Simulation summary

Formula & Space group & Case & Method & Result \\
\hline
lithium hexahydridoplatinate(IV) (Li$_2$PtH$_6$) & Fm-3m, No. 225 & (111) surface plane, 15.3 Å thick & HSE06 & surface energy 0.1 J/m2 \\
Pt$_2$Pd$_9$Ag & P4/mmm, No. 123 & neutral Ag$_{Pd}$ (site 4 of 4), 24-site supercell, all Δμ = 0 relative to the elemental phases & r2SCAN+rVV10 & formation energy -0.1 eV \\